bare Si(100), with buckled dimers (p(2×2)), Ti atom (bonded to 4 I, and to Si of the surface) of intact adsorbed TiI4, coverage 0.85 per nm²
functional: r²SCAN ΔSCF on r²SCAN+rVV10 geometries
remark: its lab check passed, but had no case like this; its calibration, in a metal, may not carry over; at best metastable, as a reacted form is lower; less sure, as electrons probably drifted into a level that the hole pulls down; about the mean of a spin-split line; less sure for a transition metal in a compound
Ti 2p3/2 binding energy (referenced to the vacuum level of the adsorbate-free surface, calibrated to one measured line): 460.22 eV